- Cl transfer from adsorbed CpZrCl3 to adsorbed Al(CH3)2Cl, giving CpZrCl2* + Al(CH3)2Cl2*, on Al-terminated D0₂₃ ZrAl3(110): r²SCAN+rVV10//rev-vdW-DF2 (remark: the same calculation in rev-vdW-DF2 missed its lab check; further bonds break past the saddle) activation barrier from reactants adsorbed at infinite separation 0.99 eV
- amorphous ZrO2, one triplet O2 molecule, at one cell's bottleneck, centred 0.95 Å from the nearest atom of the undisturbed glass, closest contact O to Zr 2.18 Å: PBE0-D3(BJ) on r²SCAN+rVV10 geometries (remark: not checked against measurements; a learned potential made the glass; bonds of the glass change; the search can miss sites where the gas takes an electron or reacts; for the intact gas, which may also react with the glass; the gas reacts beyond the saddle; a structure isn't fully relaxed; the gas is partly an ion, which semilocal DFT favours; some of the gas's spin passes to the glass; the top is approximate, as no saddle converged) overall permeation barrier along the optimal minimum-energy path (MEP) through the glass, referenced to the isolated gas species 3.75 eV, diffusion barrier (highest point on the lowest-barrier path through the glass, relative to the lowest-energy site) 2.67 eV
- HBr on Al-terminated Al3Ti(110) with 8.6 Br atoms per nm² preadsorbed, 1.4 nm² of surface per periodic cell: RPBE//rev-vdW-DF2 (remark: the same calculation in rev-vdW-DF2 missed its lab check on clean surfaces; the surface itself rearranges; the layer rearranges into a lower form than its reference; the layer has a lower arrangement that the search missed; may include a further rebuilding of the surface) adsorption energy E_ads (negative = bound) 0.04 eV, change in E_ads with respect to the pristine surface (positive = less strongly bound) 0.06 eV
- α-quartz germanium oxide, aluminum at the germanium position, charge 0, spin 1/2, about C1 symmetry, nucleus: O with 1 Ge at 1.82 Å and 1 Al at 1.87 Å, with the most spin: DD-PBE0 on HSE06 geometries (remark: HSE06, which gave the structure, may spread the hole too far) isotropic ¹⁷O HFCC -56.4 MHz, A_dip(¹⁷O) (A∥ = A_iso + 2A_dip) -131 MHz, ¹⁷O nuclear quadrupole coupling e²Qq/h -13.8 MHz, spin density integrated over the atom's Voronoi cell 0.884 electrons
- CH3 adsorbed on Al-terminated γ-TiAl(110) precovered with 15.3 Al per nm², 1.37 nm² of surface per periodic cell: rev-vdW-DF2 (remark: this method missed its lab check on clean surfaces) adsorption energy E_ads (negative = bound) -2.65 eV, change in E_ads with respect to the pristine surface (positive = less strongly bound) -0.78 eV
- trigonal tantalum heminitride (P-3m1), Ru randomly substituted for Ta, Ta-site fraction 5%, overall site fraction 3.0/100: PBEsol DOS at EF 0.41 states/(eV atom)
- amorphous Ga-Zn oxide (Ga:Zn = 2:1), Ga atom (with a share of the trapped electrons; neighbours O at 1.88, 1.98 and 2.03 Å; nearest metal Ga at 2.43 Å; 1.42 Å from the defect) at an O vacancy (charge 0; the missing O was bonded to 2 Ga and 1 Zn; nearest metals Ga at 1.4 Å, Ga at 1.7 Å, Zn at 2.3 Å, Ga at 3.1 Å and Ga at 3.1 Å): HSE06 on r²SCAN geometries (remark: such values missed their lab check; a learned potential made the glass) ⁷¹Ga quadrupolar coupling constant C_Q -33.8 MHz, electric field gradient asymmetry parameter 0.61
- decomposition of adsorbed CH3O to adsorbed CH3 and adsorbed O on silicon-terminated HfSi(210) (indexed with b < c < a): optB88-vdW//rev-vdW-DF2 (remark: not checked against measurements) energy change of the surface reaction, each species adsorbed on its own -0.85 eV
- orthorhombic dinickel silicide (Pnma), substrate-free layer, 0.74 nm thick, parallel to the (010) plane, 4-layer slab: PBEsol on rescaled r²SCAN geometries (remark: this method missed its lab check on elements' work functions) electron work function 5.03 eV
- interstitial O2 in amorphous In-Ga-O (In:Ga = 1:5), adjacent to a void, where the 0 charge state is a spin-triplet O2 molecule with one O coordinated to In at 2.55 Å and the other to no cation: HSE06 (relaxed in HSE06) (remark: a learned potential made the glass; not checked against measurements, and a related check on crystals missed; one site in one model) (−/2−) double acceptor level below the conduction band 0.79 eV
- amorphous hydrogenated silicon carbide (a-SiC:H) containing 42 at.% hydrogen (Si40C44H60 model), reaction Si-CH3 + HBr → Si-Br + CH4 of one molecule with one Si-CH3 bond, at one typical 1.86 Å bond of the attacked SiC4 unit, leaving-group C attached to 3 H and 1 Si, its other bonds at 107°, 113° and 114° to this one: transition-state theory on r²SCAN+rVV10 (remark: not checked against measurements; the glass is a bond-switching model; the highest of 2 saddles; no tunnelling or back reaction) log10 prefactor (s⁻¹, incl. ZPE term, 900 °C) 12.1
- N diffusion along the Σ13 (320)[001] symmetric tilt grain boundary in fcc Cu: r2SCAN (remark: this method missed its lab check) Q along [001] (formation + migration) 0.68 eV, Q along [2-30] (formation + migration) 1.32 eV, change in diffusion activation energy from bulk to boundary (direction of lowest activation energy) -0.40 eV, Qgb − Qv + E_seg (minimum over directions, E_seg < 0 for segregation) -1.18 eV
- amorphous In-Ga-Zn-O (In:Ga:Zn = 2:3:1), O atom (bonded to 2 In and 2 Zn; 3.50 Å from the defect) at an O vacancy with one H 3.4 Å away (charge -1; as H on metal; the missing O was bonded to 2 In, 1 Ga and 1 Zn; the metals nearest to the vacant site are In at 1.5 Å, In at 1.8 Å, In at 2.6 Å, In at 2.8 Å and Ga at 3.4 Å): r2SCAN (remark: not checked against measurements; a learned potential made the glass; metals trap two of the electrons, and in HSE06 such forms are almost never as stable as charge +1; without the cell's charged background, about 0.2 eV higher per unit of positive charge; with the core hole its sign may differ) initial-state ΔBE(O 1s) vs. the O mean in the defect-free film 0.30 eV, ΔEB(O 1s, initial state) with respect to the same site in the defect-free cell -0.03 eV
- β-gallia, iridium at the gallium position, charge +1, spin 1/2, on the Ga site with 6 O at a mean 2.00 Å, about Cs symmetry, nucleus: O with 3 Ga at 1.91 to 2.14 Å and 1 Ir at 1.99 Å, 1.99 Å from the atom with the most spin: r²SCAN on HSE06 geometries (remark: in a test radical the isotropic part was over 25% off the all-electron value) isotropic ¹⁷O HFCC -4.52 MHz, A_dip(¹⁷O) (A∥ = A_iso + 2A_dip) -5.66 MHz
- cubic ScAl (Pm-3m), substrate-free layer, 1.91 nm thick, parallel to the (110) plane, 8-layer slab: RPBE on rescaled r²SCAN geometries DOS at EF 0.569 states/(eV atom)
- diffusion of the interstitial B along the coincidence interface of tetragonal MoSi2(110) with N-terminated TiN(111), lattices matched 4:9 by surface cells, in-plane rotation 0.1°, TiN lattice strained to fit by 0.9% and 0.6%: r2SCAN (remark: this method missed its lab check; an idealized interface; some host atoms leave their sites in the lowest form) point-defect segregation energy from bulk MoSi2 (negative if exothermic) -2.60 eV